First-principles data

ZnAg3Ba4 in Pmm2 / r2SCAN (remark: metallic, and in good metals electrons carry most of the heat) / Pugh's ductility index (B/G) 2.62 / longitudinal acoustic velocity 2.46 km/s / transverse wave speed cT 1.24 km/s / mean acoustic wave velocity 1.39 km/s / θD 125 K / glass limit of κ_lat 0.25 W/(m·K)
Ir15Fe4V in P4/mmm / r2SCAN / Bader volume averaged over V sites 8.3 Å3 / Bader volume averaged over Fe sites 9.0 Å3 / Bader volume averaged over Ir sites 15.4 Å3
BaCuPO4F in P2_12_12_1 / r2SCAN / magnetic moment per atom 0.1 μB/atom
Rh7Cr in Fm-3m / r2SCAN / bulk elastic modulus 258 GPa
SnZnAgSc in Pmmm / r2SCAN / bulk elastic modulus 83 GPa
Rh3RuLa2Si4 in P-4m2 / r2SCAN / nearest-neighbour Rh–Si distance 2.38 Å / nearest-neighbour Ru–Si distance 2.38 Å / nearest-neighbour La–Si distance 3.24 Å
Au3Pd3Y2 in R32 / r2SCAN / unscreened free-carrier plasma energy ħω_p 4.29 eV / smallest principal value of unscreened ħω_p 4.24 eV / lowest plasmon frequency 11.01 eV / solar absorptance of an opaque sample 48 % / luminous transmittance of a 10 nm thick film 25 % / hyperbolic window width 0.00 eV
Ti2Cs2S9 in R3 / HSE06 / calculated band gap 2.0 eV
Cs4AsH in C2/c / r²SCAN+rVV10 / electron effective mass at 2° from [10−1] 0.39 m_0 / electron effective mass me* along the b direction 0.47 m_0 / electron effective mass at 22° from [101] 0.50 m_0
Sc5MgSe8 in F-43m / r²SCAN+rVV10 / average partial charge on magnesium by Bader partitioning 1.65 e / average partial charge on scandium by Bader partitioning 1.78 e / average partial charge on selenium by Bader partitioning -1.32 e
AcAgTeSe in R-3m / r²SCAN+rVV10 / formation energy per atom -1.4 eV per atom
C12H14HgN6S2 in P-1 / r²SCAN+rVV10 / energy above the convex hull 177 meV per atom / cohesive energy (E_coh) 4.64 eV per atom / density 2.25 g/cm3 / formation energy per atom including spin-orbit coupling -0.046 eV per atom